First-principles data

Q: What does DFT-PBEsol give for La5Si5I3 (space group C2/m) (ε_biax = -3% in the (001) plane, all other strains zero)?
A: The DOS near EF (about ±0.4 eV) is 0.366 states/eV per atom, the strain energy Es is 19.70 meV per atom and the mean in-plane stress (negative in compression) is -4.017 GPa.

Q: What does r²SCAN+rVV10 give for Ge2Si5C5 (space group P3m1)?
A: The DOS near EF (about ±0.4 eV) is 0.197 states/eV per atom.

Task: estimate the optB88-vdW result for TiMoN2 (space group P-6) (ε_biax = +4.5% in the (0001) plane, all other strains zero).
Answer: DOS near EF (about ±0.4 eV) 0.221 states/eV per atom

Q: What does DFT-PBEsol give for Cd3MnO4 (space group Pm-3m) (-4.5% axial strain along [001] at fixed cross-section)?
A: The DOS near EF (about ±0.4 eV) is 0.066 states/eV per atom, the highest spin moment of any atom is 4.369 μB, the strain energy Es is 20.90 meV per atom and the uniaxial stress σ (positive in tension) is -12.74 GPa.